We ran harmonic transition-state theory on optB88-vdW//rev-vdW-DF2 on the reaction Rh(hfac)(CO)2* + O* → Rh(CO)2* + CF3C(O)2CHC(CF3)O* on Rh(111) (hfac: hexafluoroacetylacetonate) (remark: the same calculation in rev-vdW-DF2 missed its lab check on barriers; the saddle is only one stage's, and another may be higher; DFT didn't follow the whole path) and found that its log10 of the forward rate constant in site⁻¹ s⁻¹ at 200 °C and unit coverages is -1.7, its log10 of the forward rate constant in site⁻¹ s⁻¹ at 300 °C and unit coverages is 0.8, its log10 of the forward rate constant in site⁻¹ s⁻¹ at 400 °C and unit coverages is 2.5 and its common logarithm of the rate constant of the back reaction in s⁻¹ per site, at 300 °C and unit coverages is 10.2.

We ran LAK on r2SCAN geometries on an In atom (bonded to 7 O; 3.87 Å from the defect) at an O vacancy holding one H (charge -1; as H on metal; the missing O was bonded to 2 In and 1 Zn; nearest metals In at 2.0 Å, In at 2.1 Å, Zn at 2.4 Å, Ga at 2.8 Å and Ga at 2.9 Å) in amorphous InGaZnO4 (remark: such values missed their lab check, which had only other elements; a learned potential made the glass; metals trap two of the electrons, and in HSE06 such forms are almost never as stable as charge +1) and found that its ¹¹⁵In nuclear quadrupole coupling constant (C_Q) is 267 MHz.

We ran transition-state theory with Eckart tunneling on r2SCAN-D4//ωB97X-D3(BJ) on the gas-phase reaction MoCp2 + SiH3OH → MoH(OSiH3)Cp2 (second reactant: a molecular model of a lone silanol, in its smallest model; surface modeled: silica) (remark: not checked against measurements; needs a change of spin, so may be far slower) and found that its log10 of the high-pressure rate constant k$_{∞}$ (cm³ molecule⁻¹ s⁻¹) on the singlet potential energy surface at T = 100 °C is -18.0, its log10 of the high-pressure rate constant k$_{∞}$ (cm³ molecule⁻¹ s⁻¹) on the singlet potential energy surface at T = 200 °C is -17.5, its log10 of the high-pressure rate constant k$_{∞}$ (cm³ molecule⁻¹ s⁻¹) on the singlet potential energy surface at T = 300 °C is -17.1 and its log10 of the high-pressure rate constant k$_{∞}$ (cm³ molecule⁻¹ s⁻¹) on the singlet potential energy surface at T = 400 °C is -16.8.

When Gd-substituted polar orthorhombic ZrO$_{2}$ with Gd on 12.5% of cation sites and 3.12% of the O sites vacant to compensate it (single-domain (111) epitaxial film at +2% in-plane biaxial strain, single Zr$_{28}$Gd$_{4}$O$_{62}$ SQS, 1 ∥ long axis, 3 ∥ polarization defined relative to the fluorite phase) is calculated with r²SCAN (remark: not checked against measurements; the polar phase is strongly distorted; a more distorted form of the stress-free polar phase is lower), the elastic constant C$_{44}$ is 54 GPa, the elastic constant C$_{55}$ is 23 GPa and the elastic constant C$_{66}$ is 66 GPa.

When electron-impact dissociative attachment of ZrCl(NH$_{2}$)$_{2}$ gas forming Zr(NH$_{2}$)$_{2}$ and Cl⁻ is calculated with CCSD(T)//ωB97X-D3(BJ) (remark: not checked against measurements; a ground state's spin is unsure), the 0 K thermochemical limit for the reaction is 1.95 eV.

We ran r2SCAN with HSE06 band edges on interstitial Ti in B4C [Cm] (remark: a lower state may be missing; less sure for a partly filled d or f shell; the host's gap may be too narrow) and found that its double donor level (2+/+) above E$_{v}$ is 1.42 eV, its double donor level (2+/+) below E$_{c}$ is 2.38 eV, its donor level (+/0) above E$_{v}$ is 2.09 eV, its donor ionization energy (+/0) is 1.71 eV, its acceptor ionization energy (0/-) is 2.59 eV and its acceptor level (0/-) below E$_{c}$ is 1.21 eV.

We ran r2SCAN+rVV10 on the etch step *Cu + *F → CuF(g) (the Cu is an adatom, and takes F from the terrace) on (111) surface of copper carrying 1.1 F per nm² on the terrace (surface unit cell of 0.88 nm²) (remark: not checked against measurements) and found that its ΔE$_{rxn}$ including desorption of the products is 2.88 eV, its reaction energy excluding product desorption is -0.02 eV and its energy change on desorption of the gaseous product is 2.90 eV.

When C on Al's site in wurtzite AlN [P63mc] (charge +1, C3v symmetry) is calculated with RPBE at r2SCAN's lattice, the mean C–N distance (defect C to 4 N neighbours) is 1.574 Å.

We ran optB88-vdW//rev-vdW-DF2 on atomic Ni adsorbed on Ni-terminated δ-Ni2Si(100) (axes b < a < c) (remark: the same calculation in rev-vdW-DF2 missed its lab check) and found that its E$_{form}$ relative to bulk Ni is 0.02 eV.

We ran PBEsol (partly with r2SCAN force constants) + T-matrix and Boltzmann transport on W on Al's site in α-Al2O3 [R-3c] (charge +3, no free-carrier scattering, 1e20 defects/cm³, averaged over directions) (remark: the same calculation in r2SCAN missed its lab check on dopants that give free carriers; the defect's scattering is probably a little low) and found that its suppression of the phonon thermal conductivity at 300 K is 40 % and its excess thermal resistivity at 300 K is 18 m K/kW.

We ran GGA-PBEsol on tetragonal In$_{4}$PbBi$_{3}$ [I4/mcm] (r²SCAN geometry) (remark: without dispersion, so weakly bound layers or chains may lie too far apart) and found that its product of bulk resistivity and electron mean free path for current along a, with constant mean free path is 17.9 ×10⁻¹⁶ Ω m², its c-axis ρ₀λ figure of merit in the constant-mean-free-path approximation is 47.9 ×10⁻¹⁶ Ω m² and its product of bulk resistivity and electron mean free path ρ$_{0λ}$ (constant λ, conductivity averaged over directions) is 22.7 ×10⁻¹⁶ Ω m².

We ran optB88-vdW//rev-vdW-DF2 on the surface reaction COOH_ads → CO_ads + OH_ads on Mo$_{5}$Si$_{3}$(110), Si termination (remark: not checked against measurements) and found that its reaction energy at infinite separation of the adsorbed species is -1.07 eV.